Simulation summary

With rev-vdW-DF2//r²SCAN+rVV10, we obtain for the reaction O-AlMe(OiPr)* + NH2 → O-AlMe(OCMe2)* + NH3 (hydrogen abstraction by a radical; following O-H* + AlMe2(OiPr) → O-AlMe(OiPr)* + CH4; the grafted Al is bonded to one O and one OH of the surface) on (101) face of α-cristobalite (SiO2) bearing 4.9 single silanols (≡Si–OH) per square nanometre (1.63 nm² cell) (remark: not checked against measurements; depends by tenths of an eV on whether the radical is hydrogen-bonded; depends on whether the radical takes a hydrogen bond; other bonds change too; the saddle may be that of another motion) an activation barrier for the reverse reaction, starting from the adsorbed products of 1.11 eV and an overall barrier for reaction and desorption, taken as the largest uphill energy difference from any earlier to any later state of 1.12 eV.
With rev-vdW-DF2//r²SCAN+rVV10, we obtain for the etch step Cl(g) → Cl (on its neighbour Si), with none of the surface's bonds parted (the first reaction of Cl• near the C-Si back bond of (*Si)2(*SiCl)CCl; C in place of the reacting Si atom) on Si(100)-(2×1) slab fully Cl-capped at the dimers, one Cl per dimer atom (1.18 nm² cell) (remark: r2SCAN+rVV10 missed its lab check on barriers; a structure isn't fully relaxed; another bond may react more easily; its electronic state is in doubt; semilocal DFT tends to lower or remove radicals' barriers; the etchant has already bound at the start; the saddle covers only part of the step; the saddle may be that of another motion) a reverse barrier of 0.13 eV.
Calculations on the reaction O-H* + SiH(NMe2)3 → O-SiH(NMe2)2* + HNMe2 (first ligand exchange) on hydroxylated monoclinic HfO2(-111), with 2.3 terminal OH and 2.3 bridging OH per nm² (1.31 nm² cell) with RPBE//r²SCAN+rVV10 (remark: r2SCAN+rVV10 missed its lab check on barriers; a higher saddle may lie on the way; other bonds change too; the by-product is still bonded) yield a barrier of the reverse reaction (largest minimum-to-saddle energy rise) of 0.17 eV.
With HSE06-D3(BJ)//r²SCAN+rVV10, we obtain for the etch step (*N)2Si(OH)2 + HF(g) → (*N)SiF(OH)2 + *NH (HF breaking the Si-N back bond; once the site has reacted with 1 H2O; the site also has a dative bond to *NH2) on NH2/NH-terminated β-Si3N4(0001) (6.0 NH2/nm², 6.0 NH/nm²) (1.50 nm² cell) (remark: r2SCAN+rVV10 missed its lab check on barriers; a higher saddle may lie on the way; a lower path may exist; includes the relief of any strain from the step before; other bonds change too) a reverse barrier of 2.34 eV.